Calculated properties

formula	symmetry	case	method	remark	result
defect chalcopyrite zinc thiogallate	-	under biaxial strain of +2% in the (001) plane	SCAN	-	harmonic mean of the directional hole effective masses 0.504 m0
Ta2O5	C2/m	-	optB86b-vdW	-	harmonic mean of the directional hole effective masses 1.299 m0
triclinic KNaGa₂O₄	P-1, triclinic	-	WC	-	harmonic mean of the directional hole effective masses 2.093 m0; relative energy E_rel (reference: C2/m ordering) 2.336 meV per atom
orthorhombic HfWO₅	Pmn2₁, orthorhombic	-	LAK	doubtful	harmonic mean of the directional hole effective masses 2.409 m0
monoclinic Ga₄Al₂P₅As	Cm, monoclinic	under biaxial strain of +2% in the (001) plane	RPBE	-	harmonic mean of the directional hole effective masses 0.262 m0; energy difference ΔE with respect to the unstrained lattice 7.365 meV per atom; ⟨σ∥⟩ (tension positive) 2.644 GPa
tetragonal GeTiO₃	P4mm, tetragonal	-	r²SCAN+SOC	-	harmonic mean of the directional hole effective masses 0.645 m0
h-BN	P63/mmc	-	DFT-LDA	doubtful	harmonic mean of the directional hole effective masses 0.939 m0
triclinic CuMnO₂	P-1, triclinic	uniaxially strained by +1.5% along [001]	GGA-PBE	doubtful	harmonic mean of the directional hole effective masses 2.472 m0
cubic MgCdGa₄O₈	F-43m, cubic	uniaxially strained by -2% along [110]	AM05	doubtful	harmonic mean of the directional hole effective masses 1.010 m0
monoclinic Sn₂HfGeN₄	Cm, monoclinic	uniaxially strained by +2.25% along [100]	LAK	-	harmonic mean of the directional hole effective masses 0.594 m0
tetragonal LaLuAl₂O₆	I-42m, tetragonal	-	r²SCAN+rVV10	-	harmonic mean of the directional hole effective masses 1.142 m0
orthorhombic MgZn₂O₃	Imm2, orthorhombic	-	mBJ	doubtful	harmonic mean of the directional hole effective masses 1.232 m0